DFT results

1. Ag2ZnSnS4 (space group I-42m), Au substituting for Ag, 1 in 8: DFT-HSE06 calculated largest eigenvalue gap in the neighborhood of the Fermi level 1.542 eV, calculated energy gap between occupied and unoccupied states 1.542 eV
2. K2PbSSe (space group #2), neutral selenium-site vacancy, 30-atom supercell: HSE12s calculated largest eigenvalue gap in the neighborhood of the Fermi level 1.261 eV, calculated energy gap between occupied and unoccupied states 0.563 eV
3. WP2 (space group C2/m), Nb substituting for W, 1 in 12: DFT-PBEsol mean density of states in a window of roughly ±0.4 eV centred on EF 0.323 states/eV per atom
4. Ba2YbReO6 (space group #225), neutral oxygen-site vacancy, 40 atoms per supercell, pure elements as reference: DFT-r2SCAN E_form 5.98 eV
5. (100) Li4CuNBr2 surface (space group #71), 3.6 Å thick: DFT-r2SCAN specific surface energy 0.65 J m⁻²
6. (100) La2AgCu surface (space group #31), 4.7 Å thick: DFT-PBEsol electron work function 3.06 eV
7. CsRbPdSe2 (space group #44): DFT-HSE06 calculated min. direct gap 2.442 eV
8. (11-20) Zr2PtPdGa2 surface (space group #187), 8.9 Å thick: DFT-PBEsol specific surface energy 1.95 J m⁻²
9. ScCoH3 (space group #63): DFT (LDA) (remark: doubtful: it includes the strain energy of another functional's geometry) enthalpy of formation -0.67 eV atom⁻¹
10. (110) IrRhNi2Al4 surface (space group #123), 10.4 Å thick: DFT (LDA) (remark: doubtful: it includes the strain energy of another functional's geometry) specific surface energy 2.17 J m⁻²
11. Ca2Rh3Pt (space group #166), strontium dopant on a calcium site, substituted fraction x = 1/8: DFT-PBEsol mean density of states in a window of roughly ±0.4 eV centred on EF 0.855 states/eV per atom
12. Zr3Ti2Ir3 (space group P63/mcm): DFT-r2SCAN cell parameter a 7.895 angstrom, lattice constant c 5.283 angstrom
13. ScV2 (space group I4/mmm), (110) surface, 9.0 Å film: DFT-HSE06 calculated E_gap 0.00 eV
14. H2HgNCl (space group #51): r2SCAN+D3(BJ) mean atomic volume 15.0 Å3/atom
15. lithium orthoniobate (Li3NbO4) (space group #31), (110) facet, 8.5 Å thick: DFT-r2SCAN VBM depth below vacuum 6.65 eV
16. W3VS5Se3 (space group #6), neutral selenium-site vacancy (site 1 of 3), 24-atom supercell: optPBE-vdW mean density of states in a window of roughly ±0.4 eV centred on EF 0.348 states/eV per atom
17. (001) Ti8Nb surface (space group #139), 8.0 Å thick: DFT-r2SCAN specific surface energy 1.81 J m⁻²
18. ZrIrGa2 (space group Cmcm), (001) surface, 12.8 Å film: r2SCAN+rVV10 specific surface energy 2.01 J m⁻²
19. CoCuAl2 (space group #67): DFT-r2SCAN mean density of states in a window of roughly ±0.4 eV centred on EF 0.150 states/eV per atom
20. NpRu2Si2 (space group I4/mmm), (100) surface, 4.1 Å film: DFT (LDA) specific surface energy 2.38 J m⁻²
21. ScRuPtSn (space group #119): r2SCAN+SOC enthalpy of formation -0.75 eV atom⁻¹
22. In4GaAs4Sb (space group #44): DFT-PBEsol bulk modulus 54 GPa
23. Mg2Pd5Al (space group #55): EAM (force field) (remark: doubtful: it relaxed to a cell whose proportions differ from the given one's by over 8%) Voigt–Reuss–Hill shear modulus 30.65 GPa, E_Hill 84.92 GPa, νH 0.385, aggregate compressional wave velocity VP 4.609 km s⁻¹, aggregate shear-wave velocity VS 1.990 km s⁻¹, Debye temperature (elastic) 264.0 K
24. Y5Ni2Bi (space group #69), neutral nickel interstitial, 32 atoms per supercell, pure elements as reference: DFT-PBEsol E_form 0.26 eV
25. In2GaPAs2 (space group #156), neutral gallium antisite on the indium site (site 1 of 4), 48 atoms per supercell, pure elements as reference: vdW-DF3-opt2 (remark: doubtful: it includes the strain energy of another functional's geometry) E_form -0.35 eV
26. Al2CS (space group I-42d), (110) surface, 10.6 Å film: r2SCAN+D3(BJ) (remark: doubtful: it includes the strain energy of another functional's geometry) specific surface energy 1.81 J m⁻²
27. ZrVCo4 (space group #216), neutral cobalt antisite on the vanadium site, 24 atoms per supercell, pure elements as reference: PET-OMat-S (machine-learned potential) E_form 0.21 eV
28. NbPd14Al (space group #123), neutral niobium antisite on the palladium site (site 1 of 5), 32 atoms per supercell, pure elements as reference: SevenNet-0 (machine-learned potential) E_form -2.18 eV
29. silver antimony telluride (AgSbTe2) (space group #164): BEEF-vdW mean density of states in a window of roughly ±0.4 eV centred on EF 0.503 states/eV per atom
30. FeAlGe (space group #131), cobalt dopant on an iron site, substituted fraction x = 1/8: DFT-HSE06 energy of substitution -1.13 eV
31. Y2ZnIn, (110) film, about 10 Å thick, with Al for the outermost In: DFT-HSE06 mean density of states in a window of roughly ±0.2 eV centred on EF 0.776 states/eV per atom
32. Sr3In2Sn2 (space group #71): DFT-r2SCAN mean density of states in a window of roughly ±0.4 eV centred on EF 0.307 states/eV per atom